Computed values

[MACE-MPA-0 (machine-learned potential)] Sr2NbO4 [I4/mmm], (100) surface, 4.0 Å film: surface energy = 0.48 J/m2
[r2SCAN+rVV10] SrCoSi [P4/nmm], (100) surface, 5.8 Å film: surface energy = 1.32 J/m2
[EAM (force field)] WMo [Fd-3m], (111) surface, 14.5 Å film: surface energy = 3.31 J/m2
[LAK] KTlO2 [R-3m], (11-20) surface, 8.6 Å film (remark: doubtful: it includes the strain energy of another functional's geometry): surface energy = 0.67 J/m2
[DFT (r2SCAN)] GeLaNi(100) [P4/nmm], t_film = 4.2 Å: surface energy = 1.08 J/m2
[HSE12] CoIr(10-11) [R-3m], t_film = 4.5 Å (remark: doubtful: it includes the strain energy of another functional's geometry): surface energy = 2.41 J/m2
[r2SCAN+rVV10] AuMg4Pd5(110) [P4/mmm], t_film = 6.8 Å: surface energy = 1.38 J/m2
[MEAM (force field)] Pd8Ti(001) [I4/mmm], t_film = 7.7 Å: surface energy = 2.03 J/m2